First-principles data

At the RPBE level, the (103) surface of Mn2ErGe2 (No. 139) (remark: on (103), next to Er, Ge and Mn) shows a RPBE dissociative adsorption energy of H2 (adjacent fragments) of 0.08 eV.
According to RPBE, the (010) surface of ZnTi2N (No. 63) (remark: on (010), next to Ti and Zn) has a RPBE dissociative adsorption energy of H2 (adjacent fragments) of -0.58 eV.
According to RPBE, the (110) surface of BeNi2Si (No. 225) (remark: on (110), next to Be, Ni and Si) has a RPBE dissociative adsorption energy of H2 (adjacent fragments) of -0.09 eV.
At the RPBE level, the (0001) surface of Al2Zr5C3 (No. 166) (remark: on the Zr side of (0001), next to Zr) shows a RPBE dissociative adsorption energy of H2 (adjacent fragments) of -2.10 eV.
At the RPBE level, the (101) surface of L10 PdMn (remark: on (101), next to Mn and Pd) shows a RPBE dissociative adsorption energy of H2 (adjacent fragments) of -0.11 eV.
According to RPBE, the (012) surface of Co3FeB4 (No. 6) (remark: on the FeCoB2 side of (012), next to B, Co and Fe) has a RPBE dissociative adsorption energy of H2 (adjacent fragments) of -0.52 eV.
According to RPBE, the (0001) surface of AgPt4 (No. 166) (remark: on the Pt side of (0001), next to Pt) has a RPBE dissociative adsorption energy of H2 (adjacent fragments) of -0.57 eV.
At the RPBE level, the (0001) surface of Bi2Ag3Cs3 (No. 166) (remark: on (0001), next to Ag, Bi and Cs) shows a RPBE dissociative adsorption energy of H2 (adjacent fragments) of 1.55 eV.